Calculated properties

Compound	Symmetry	System	Functional	Remark	Result
cubic AlMo₄Se₈	F4̄3m, #216	-	DFT-PBE	-	ρ 6.376 g/cc; mean nearest-neighbor separation 2.455 Å; cell length a 10.28 Å; average distance from the Al site to its 4 nearest neighbors 2.424 Å
tetragonal CdGe₃Cu₂O₆	P4mm, #99	-	DFT (LDA)	-	density of states N(E) averaged over approximately E_F ± 0.4 eV 0.214 states/eV per atom
HoCo2Ga2	Fddd	-	DFT-PBE	-	formation energy -0.4 eV per atom
tetragonal Pb₂SSe	P4/mmm, #123	-	PET-OMAD-S (machine-learned potential)	-	atomic volume 27 Å³/atom
cubic ZnNi₅O₈	F4̄3m, #216	-	DFT-r2SCAN	-	total magnetic moment per atom 0.1 Bohr magnetons per atom
GaAlAs2	P-4m2	-	HSEsol	doubtful: the step to a band edge, which was taken from another method's bands, may not hold here	calculated bandgap 1.9 eV
monoclinic B₄N₃P	Cm, #8	+0.75% biaxial strain in the (001) plane	DFT-r2SCAN	-	electron band mass 0.43 m₀
trigonal Sn₂CuAu	P3̄m1, #164	-	DFT-PBEsol	-	atomic volume 20 Å³/atom